Calculated properties

At the r²SCAN level, Zr2Sc6La (No. 187) shows an avg. Bader charge (La) of -0.09 e, an avg. Bader charge (Sc) of 0.48 e and an avg. Bader charge (Zr) of -1.21 e.
According to r²SCAN, Ga5RuU (No. 123) has a distance between the nearest ruthenium and gallium atoms of 2.53 Å, a nearest-neighbour Ga–Ga distance of 2.66 Å and a distance between the nearest uranium and gallium atoms of 2.99 Å.
At the r²SCAN level, AlGa2Zn8 (No. 12) shows an imaginary part of the interband dielectric function at 3 eV of 15 and an imaginary part of the interband dielectric function at 5 eV of 2.1.
According to r²SCAN, RhSc6Sb2 (No. 189) has an electronic density of states at the Fermi level N(EF) of 0.57 per eV per atom.